reaction Co(CH3CH(CH2)CH3)(tmeda)Cl* → Co(CH3C(CH2)CH3)(tmeda)Cl* + H* on Al/Co-terminated CoAl(110), tmeda: tetramethylethylenediamine; RPBE//rev-vdW-DF2 (remark: this method puts whole depositions too far uphill; a bond is so stretched that an adsorbate may be little more than its pieces); reaction energy E<sub>rxn</sub>, non-interacting separate adsorbates: 0.41 eV
O-enriched TiN(001)/monoclinic ZrO<sub>2</sub>(010)/TiN(001) heterostructure (O excess of 5.5 nm⁻²), O atom (bonded to 1 Ti at 1.95 Å and 2 Zr at 1.99 to 2.49 Å; 2.8 Å from the defect's centre; 2.0 Å into the monoclinic ZrO2(010) from the electrode's outer plane) at F on N's site (in the electrode's outer plane) in a stack; r2SCAN ΔSCF (remark: atoms' shifts narrowly missed their lab check; one small model of the interface); XPS binding-energy shift of O 1s from the same atom's defect-free value: -0.33 eV
BN, recoil event initiated on the boron sublattice, hexagonal BN structure, atom with 3 N neighbours, 192 atoms at 0 K, lattice from r2SCAN+rVV10, recoil direction [1 -0.49 -0.51 -0.02] (31° from a bond), passing 0.1 Å from the B atom 2.5 Å along the path, one run with a 67.5 eV recoil; r2SCAN molecular dynamics; potential energy increase ΔU with respect to the ideal lattice after 2.28 fs: 16.65 eV; potential energy increase ΔU with respect to the ideal lattice after 2.97 fs: 19.05 eV; potential energy increase ΔU with respect to the ideal lattice after 4.51 fs: 15.83 eV; potential energy increase ΔU with respect to the ideal lattice after 7.01 fs: 29.54 eV; potential energy increase ΔU with respect to the ideal lattice after 10.26 fs: 29.51 eV; potential energy increase ΔU with respect to the ideal lattice after 15.11 fs: 35.93 eV
hexagonal La<sub>2</sub>O<sub>3</sub> (space group P-3m1), defect pair of an O vacancy defect and a Zr atom occupying a La lattice site (Vac<sub>O</sub>–Zr<sub>La</sub>), charge +3, on the O site with 4 La at 2.37 to 2.45 Å, atom: O with 1 Zr at 2.17 Å and 4 La at 2.65 to 2.83 Å, 2.2 Å from the defect; r2SCAN ΔSCF (remark: such values missed their lab check); O 1s XPS chemical shift vs. the equivalent site in the defect-free crystal: 0.67 eV; O 1s core-level shift with respect to the site-averaged pristine bulk value: 0.41 eV; initial-state term of ΔE<sub>B</sub>(O 1s) (defective minus perfect crystal, same site): 0.58 eV; final-state relaxation contribution to the O 1s BE shift from the perfect-lattice value at the same site: 0.09 eV
Ca-Ge co-doped wurtzite GaN with 25% Ca and 25% Ge on the cation sites, 0 GPa, one Ga<sub>24</sub>Ca<sub>12</sub>Ge<sub>12</sub>N<sub>48</sub> quasirandom supercell, spatially uniform +P to −P switching through P6_3/mmc; r2SCAN+rVV10; transition-state cell volume normalized per cation site: 24.53 Å^3; transition-state c/a ratio: 1.336; calculated energy gap (at the transition state): 0.80 eV
interstitial H near the interface of HfO2 on Si(001), 0.5 Å into the Si from interface 2, the lower (001) face of Si against HfO2, bonded to 1 O at charge +1, bonded to 2 Hf at charge -1, Fermi level at the VBM of Si, against H2 molecules; r2SCAN meta-GGA (remark: one site in one model; its depth differs with its charge; not checked against measurements); formation energy (q = +1): -0.35 eV; formation energy (q = -1): 0.84 eV
step HfCl<sub>4</sub>* + SiH<sub>3</sub>* → HfCl<sub>3</sub>* + SiH<sub>3</sub>Cl* on the Si-terminated (210) facet of HfSi (axes b < c < a); optB88-vdW//rev-vdW-DF2 (remark: the same calculation in rev-vdW-DF2 missed its lab check); E<sub>a</sub> relative to separately adsorbed reactants: 0.82 eV
monoclinic HfO2 (space group P21/c), Sn on Hf's site next to interstitial Cu, in its lowest form at each charge; DD-r2SCAN (remark: not checked against measurements); lowest principal value of the elastic dipole tensor for q = -1, E<sub>F</sub> = E<sub>VBM</sub> (positive = expansive): 21.0 eV; intermediate principal value of the force dipole tensor (elastic dipole, positive for dilation of the crystal) in the -1 charge state, E<sub>F</sub> at the valence band top: 27.9 eV; largest eigenvalue of the defect force-dipole tensor at charge -1, with the Fermi level at the valence band edge (positive when the defect expands the lattice): 29.5 eV